According to PBEsol, a (0 1 0)-oriented Co3PdNi6 surface (P2_1/m, No. 11) (3.5 Å slab) has an average nearest-neighbor distance of 2.344 Å, a film thickness t from the outermost nuclear positions of 2.095 Å and a shortest interatomic contact of 2.315 Å.
When undoped SnO2 (tetragonal, P42/mnm) is measured, the band gap is 3.6 eV. At the mBJ level, Co_{Sn} in rutile tin dioxide (P4_2/mnm, No. 136) (substitution level 1/8) shows a calculated maximum bandgap in the neighbourhood of the Fermi energy of 1.193 eV and a calculated occupied-unoccupied gap of 1.193 eV.
At the HSE06 level, the (001) surface of MnGa12 (Im-3) (7.5 Å film) shows a calculated band gap Eg of 0.00 eV.
At the r2SCAN level, a (0 0 1)-oriented VNiGe surface (Pnma, No. 62) (7.0 Å slab) shows an average DOS within approximately ±0.2 eV of the Fermi level of 0.880 states/eV per atom.
At the r2SCAN+SOC level, Mn_{Pt} in L10 CoPt (P4/mmm, No. 123) (doped with 25% manganese) shows an average DOS within approximately ±0.4 eV of the Fermi level of 0.598 states/eV per atom, a net spin magnetic moment per cell of 13.21 μ_B, a largest single-site spin moment (m_max) of 3.880 μ_B and a maximum absolute site-resolved orbital moment m_orb of 0.076 μ_B.
At the r2SCAN level, Zn substituting for Cu in Au2CuIn2Sn (P-4m2) (1 in 4) shows a lattice parameter along the a axis of 4.563 Å, a unit cell dimension c of 6.387 Å, a mean distance between the dopant and its 4 nearest neighbours of 2.713 Å and a per-atom volume change ΔV/V0 of 0.625 %.
According to PBEsol, MgBePb2As4 (I-4, No. 82) has a bulk elastic modulus of 53 GPa.
At the r2SCAN+SOC level, a (1 1 0)-oriented Nb4WMo5 surface (P4/mmm, No. 123) (4.5 Å slab) shows a work function of 4.43 eV.
At the r2SCAN level, Sn substituting for Si in CdSiPAs (I212121) (1 in 10) shows a calculated maximum bandgap in the neighbourhood of the Fermi energy of 1.481 eV and a calculated occupied-unoccupied gap of 1.481 eV.
At the rMS-RPBEl level, Zr_{Ti} in TiAl2 (Cmmm, No. 65) (substitution level 1/12) (remark: doubtful: it includes the strain energy of another functional's geometry) shows an energy of substitution of -0.16 eV.
According to PBEsol+DMFT, Ge_{C} in YMn2Al2C (P4/mmm, No. 123) (substitution level 1/4) has a largest long-lived d-shell local moment in the paramagnetic state of 2.277 μ_B and an instantaneous d-shell moment (maximum over sites) of 2.808 μ_B.
According to r2SCAN, NbIrCuAl (F-43m) has a lattice parameter along the a axis of 6.161 Å, a D_calc of 10.67 g/cm3, an average nearest-neighbor distance of 2.668 Å and a shortest interatomic contact of 2.668 Å.
At the PBEsol level, Ba2NiO4 (I4/mmm, No. 139) shows an average DOS within approximately ±0.2 eV of the Fermi level of 1.057 states/eV per atom.
According to r2SCAN, Sc4Ir3RhPt4Zn4 (P-43m, No. 215) has a D_calc of 12.86 g/cm3, an average nearest-neighbor distance of 2.706 Å, a lattice parameter along the a axis of 6.261 Å, a mean nearest-neighbour (NN) distance of rhodium for a coordination number of 8 of 2.711 Å and a mean nearest-neighbour (NN) distance of iridium for a coordination number of 8 of 2.711 Å.
At the HSE06 level, the (11-20) surface of Sc2GeTe (R3m) (9.9 Å film) (remark: doubtful: it includes the strain energy of another functional's geometry) shows a γ_surf of 1.17 J m-2.
According to PBEsol, URu2Si2 (I4/mmm) (remark: not the ground state) has a magnetic moment per atom of 0.29 μB/atom.
At the PBEsol level, ScPtIn2 (I4/mmm) (remark: doubtful) shows an average DOS within approximately ±0.2 eV of the Fermi level of 0.522 states/eV per atom.
At the r2SCAN level, Zr4AuAs (P4/mcc, No. 124) shows a cell volume per atom of 20.5 Å^3/atom.
According to r2SCAN, Cs2Cu2Cd2Se3S (Cm, No. 8) (remark: doubtful: the cell and its end members may not have kept one structure) has an E_mix (ref. CsCuCdSe2 and CsCuCdS2, both Cmme) of 1.448 meV per atom.
At the SOGGA level, neutral V_{Ti} (14-fold site) in Ti3RuPd4 (P4/mmm, No. 123) (32-site supercell) shows an average DOS within approximately ±0.4 eV of the Fermi level of 0.612 states/eV per atom.
According to optPBE-vdW, S_{O} in Rb2In2As2O (C2/m, No. 12) (substitution level 1/4) has a calculated maximum bandgap in the neighbourhood of the Fermi energy of 0.717 eV and a calculated occupied-unoccupied gap of 0.717 eV.
At the HSEsol level, As2SSe2 (R-3m, No. 166) shows a calculated smallest valence-to-conduction band gap at the same k-point of 0.900 eV.
According to r2SCAN, neutral Si_{i} in BaCu2Si (Pmmn, No. 59) (32-site supercell) has an average DOS within approximately ±0.4 eV of the Fermi level of 0.417 states/eV per atom.
According to HSE12, HfPt4Se10 (P-3m1, No. 164) has an average DOS within approximately ±0.4 eV of the Fermi level of 0.056 states/eV per atom.